Calculated properties

TASK run on C6HI2N3O6 in #5, external pressure of 1.5 GPa (remark: doubtful) finished: mean electron effective mass = 3.57 m_e
LDA run on CoNiAgAl3 in #139, I4/mmm ordering, 80% unlike pairs finished: density of states within about 0.4 eV of the Fermi level = 0.488 states/eV per atom
PBEsol run on ordered In0.75Al0.25P in #166 finished: volume = 19.2 Å³/atom
PBEsol run on BaSrRhGe in #160 finished: formation energy = -0.51 eV/atom
PBEsol+DMFT run on Y3PdZn2 in #123 finished: largest lasting moment of a d shell in the paramagnet = 0.013 μB, largest instantaneous moment of a d shell = 0.742 μB, mass enhancement of the quasiparticles = 1.001
MACE-MPA-0 (machine-learned potential) run on UPS in #139 finished: formation energy = -1.18 eV/atom
LDA run on Au2ClF3 in #5 (remark: doubtful: it includes the strain energy of another functional's geometry) finished: formation energy = -0.74 eV/atom
PET-MAD-S 1.6 (machine-learned potential) run on In4N2PAs in #6 finished: energy relative to the Pmm2 order = -50.73 meV/atom
HSE06 run on Cd5HgSe3Te3 in P3m1 (remark: doubtful: it includes the strain energy of another functional's geometry) finished: formation energy = -0.58 eV/atom
HSE06 run on SnHgZn2Te2Se2 in #1 finished: density = 6.051 g/cm³, mean distance to the nearest neighbour = 2.601 Å, lattice constant a = 5.806 Å, lattice constant b = 6.474 Å, lattice constant c = 7.312 Å, mean distance from the Sn site to its 4 nearest neighbours = 2.948 Å
MACE-MPA-0 (machine-learned potential) run on Mn2CuIn3 in P4/mmm finished: elastic constant C44 = 29.28 GPa, Poisson's ratio (Hill average) = 0.349, longitudinal speed of sound in a polycrystal = 3.457 km/s, transverse speed of sound in a polycrystal = 1.664 km/s, elastic Debye temperature = 213.1 K
LDA run on ScHI2 in #160 finished: volume = 22.0 Å³/atom